First-principles data

According to DFT-PBEsol, K6OSI2 (space group Fm-3m) has an E_f of -1.3 eV atom⁻¹. According to DFT-r2SCAN, MgSc2Se (space group R-3m) has an E_f of -0.9 eV atom⁻¹. According to SevenNet-l3i5 (machine-learned potential), Ir4Ga3Ge (space group P4/mmm) has an E_f of -0.3 eV atom⁻¹. According to DFT (LDA), SnSe2 (space group R-3m) (remark: doubtful: it relaxed to a cell whose proportions differ from the given one's by over 8%) has an E_f of -0.3 eV atom⁻¹. In the lab, SnSe2 (P-3m1) shows a formation enthalpy of -124.7 kJ/mol (298 K). According to PET-OMAD-S (machine-learned potential), InLaAg2 (space group Fm-3m) has an E_f of -0.3 eV atom⁻¹. At the DFT (LDA) level, ScBN2 (space group R3m) (remark: doubtful: it includes the strain energy of another functional's geometry) shows an E_f of -1.1 eV atom⁻¹. At the DFT-HSE06 level, MgCu2SnTe4 (space group I-42m) shows an E_f of -0.4 eV atom⁻¹. At the AM05 level, Ca2Tl3Al (space group Cm) (remark: doubtful: it includes the strain energy of another functional's geometry) shows an E_f of -0.3 eV atom⁻¹. At the DFT-HSE06 level, Ti2AlAg (space group P4/mmm) (remark: doubtful: a missing or small moment may come from starting with too little spin, or none) shows an E_f of -0.1 eV atom⁻¹. According to DFT-r2SCAN, Au2Pd2In (space group C2/m) has an E_f of -0.3 eV atom⁻¹. At the rSCAN level, WCu (space group Pmmn) (remark: doubtful: it includes the strain energy of another functional's geometry) shows an E_f of 0.4 eV atom⁻¹. According to DFT (LDA), AlBN2 (space group P-4m2) has an E_f of -1.4 eV atom⁻¹. At the DFT-HSE06 level, SrLaCuGa (space group F-43m) shows an E_f of -0.3 eV atom⁻¹. At the DFT-HSE06 level, Ba2TlTaO6 (space group Fm-3m) shows an E_f of -2.5 eV atom⁻¹. At the PET-OMat-S (machine-learned potential) level, TiNbIn (space group I4mm) shows an E_f of 0.0 eV atom⁻¹. At the DFT-HSE06 level, ordered Sc0.875In0.125N (space group P4/mmm) shows an E_f of -1.8 eV atom⁻¹.